Computed values

Q: What does HSE06 give for Nᵢ in wurtzite zinc monoxide (charge +2, spin 1/2, about Cs symmetry, nucleus: Zn with 3 O at 1.89 to 1.96 Å and 1 N at 1.97 Å, 1.97 Å from the atom with the most spin) (remark: this charge is never the stable one; the isotropic part lacks core polarization)?
A: The principal ⁶⁷Zn hyperfine value (smallest in size) is -12.2 MHz, the principal ⁶⁷Zn hyperfine value (middle in size) is -14.0 MHz and the principal ⁶⁷Zn hyperfine value (largest in size) is -14.5 MHz.